Simulation summary

Compound; Symmetry; Case; Theory; Remark; Result
cubic Ir; Fm-3m; P_i center, energetically favored site, phosphorus surrounded by 6 Ir, supplied by PH3 decomposition giving off H2; r²SCAN+rVV10 on rescaled r²SCAN geometries; "not checked against measurements; the small cell strains the interstitial, raising its energy"; "E_sol (no ZPE) 3.25 eV; E_sol incl. r2SCAN ZPE 3.10 eV"
unsupported 6-cation-layer (001) slab cleaved from ferroelectric o-HfO2 (Pca21); -; [001] polar axis, F⁻ ions added on the positive face and oxygen replaced with fluorine on the negative, 2 per face per 26 Å², face polarity from the unrelaxed cut; r²SCAN+rVV10; "not checked against measurements; the film left that phase as it relaxed, and what it became depends on the search"; "avg. bond length (cation layer no. 1 from the +P surface) 2.079 Å; avg. bond length (cation layer no. 2 from the +P surface) 2.124 Å; avg. bond length (cation layer no. 3 from the +P surface) 2.124 Å; avg. bond length (cation layer no. 4 from the +P surface) 2.124 Å; avg. bond length (cation layer no. 5 from the +P surface) 2.124 Å; avg. bond length (cation layer no. 6 from the +P surface) 2.079 Å"
isolated neutral Zr–Pb atom pair; -; most stable electronic state found, E = 0 for the dissociated atoms; scalar-relativistic LDA; "not checked against measurements; lacks spin-orbit coupling, which matters here"; "interaction potential at an internuclear distance of 1.1 Å 185.1 eV; interaction potential at an internuclear distance of 1.2 Å 122.7 eV; interaction potential at an internuclear distance of 1.3 Å 82.20 eV; interaction potential at an internuclear distance of 1.4 Å 55.19 eV; interaction potential at an internuclear distance of 1.5 Å 36.77 eV; interaction potential at an internuclear distance of 1.6 Å 23.94 eV"
reaction GaCl(NH3)(g) → GaCl(g) + NH3(g); -; -; PBE0-D3(BJ)//ωB97X-D3(BJ); not checked against measurements; bond dissociation energy (BDE) at 0 K 0.42 eV
HCHO* dissociation into HCO* + H* on ScSi(010) (Sc/Si termination, c < a < b setting); -; -; harmonic transition-state theory on r²SCAN+rVV10//rev-vdW-DF2; "the same calculation in rev-vdW-DF2 missed its lab check on barriers; the program warned about an electronic state"; common logarithm of the rate constant of the back reaction in s⁻¹ per site, at 300 °C and unit coverages 5.5
gaseous Nb(SH)2⁻; -; quintet, anion of: bis(sulfanyl)niobium; ωB97X-D3(BJ); a ground state's spin is unsure; "vibrational zero-point energy 0.458 eV; minimum harmonic frequency ω_min 47 1/cm; highest harmonic vibrational frequency 2674 1/cm"
Si–Si bond cleavage in the silicon cluster model SiH2(SiH3)-SiH3 by HF and H3O⁺ in aqueous solution; -; 3 more waters included explicitly, 1 mol dm⁻³ etchant with its components already associated, proceeds directly with no adduct; LC-ωPBE-D3(BJ)/SMD//B3LYP-D4; "this method missed its lab check; the change with temperature is unreliable"; base-10 logarithm of the per-bond Eyring rate in s⁻¹ at 80 °C and a pre-associated etchant concentration of 1 mol L⁻¹ -10.8
reaction ring-C6* → chain-C6* on Ni-terminated δ-Ni2Si(100) (axes b < a < c); -; chain-C6: a chain of bare carbon atoms, ring-C6: a ring of bare carbon atoms; rev-vdW-DF2; -; "TS bond distance of the cleaving C–C bond 2.04 Å; imaginary frequency of the transition state (magnitude, rigid slab) 390 1/cm; net Bader charge of the adsorbate at the transition state -2.19 e; ZPE(TS) − ZPE(reactant state) -0.03 eV"
zinc-blende GeSi; -; Zr_Si center; DD-RSH-CAM; -; stable dopant charge state q (the only one) 0.00 e
beta-Ga2O3; C2/m; Fe on Ga's site, on the Ga site with 6 O neighbours at a mean 2.00 Å, net spin 4 μB at charge +1 and 5 μB at charge 0; HISS; "the spin is unsure; the host also self-traps holes; such values missed their lab check"; E_abs for hole photoemission to the valence band from q = +1 (vertical) 2.10 eV
a Si dangling bond (backed by three O) near the interface of SiO2 on Si(001) (model 2); -; 2.6 Å into the amorphous SiO2 from interface 1, total charge 0, reaction: Si• + HF → Si-F + H; HISS; "one path at one site in one model; the released atom ends up bonded, not free; may include a change elsewhere in the stack; the reactants have a lower arrangement; not checked against measurements"; energy of the initial state with respect to the neutral dangling bond plus free HF 0.45 eV
B at the Σ11 (113)[1-10] symmetric tilt grain boundary in fcc Cu; -; interstitial, 1.18 solute atoms per nm²; LAK + Landauer transport; "the same calculation in r2SCAN missed its lab check on pure metals' clean boundaries; may not be converged"; "segregation-induced change in GB specific resistance 0.0907 fΩ m²; specific resistance 0.158 fΩ m²; mean probability of electron backscattering at the interface 15.1 %; Landauer conductance per unit cross-sectional area 0.9602 ×10¹⁵ S/m²"
amorphous InGaO_x (In/Ga = 1/1); -; "O atom (bonded to 2 In and 1 Ga; 2.68 Å from the defect) at interstitial H (charge -1; as a hydroxyl; nearest metals Ga at 2.4 Å, Ga at 2.5 Å, In at 2.7 Å, In at 2.7 Å and Ga at 2.7 Å)"; LAK on r²SCAN geometries; "such values missed their lab check; a learned potential made the glass; metals trap two of the electrons, and in HSE06 such forms are almost never as stable as charge +1; includes a lasting rearrangement of the glass"; ¹⁷O NMR quadrupolar coupling parameter C_Q 4.10 MHz
the aqueous equilibrium [Au(H2O)4]³⁺ + C2H4NO2⁻ ⇌ [Au(C2H5NO2)(OH)(H2O)2]²⁺ + H2O; -; ligand, in any protonation state: glycinate; LC-ωPBE-D3(BJ)/SMD//B3LYP-D4 with no outer waters; "the same calculation in ωB97M-V/SMD missed its lab check; the method's mean absolute error on like measurements is 8.8 log units"; log₁₀ K_bind (25 °C) 43.1
adsorbed Ta(NH3)I5 species on the N-terminated (10-11) facet of ε-phase TaN; -; -; rev-vdW-DF2; some starts fell apart, so it may be short-lived; "adsorbate net charge from Bader charge analysis -0.81 e; ΔΦ upon adsorption (1 adsorbate per 1.12 nm²) 0.26 eV; highest harmonic vibrational frequency of the adsorbate 3405 1/cm"
neighbouring C_B + V_N pair in unsupported monolayer h-BN; -; -; dielectric-dependent range-separated hybrid r²SCAN; such values missed their lab check; "(1+/2+) double donor level above the valence band 0.40 eV; vacuum-aligned ε(+2/+1) -7.45 eV; (0/1+) donor level above the valence band 2.97 eV; vacuum-aligned ε(+1/0) -4.87 eV; (1−/0) acceptor level above the valence band 6.48 eV; vacuum-aligned ε(0/-1) -1.37 eV"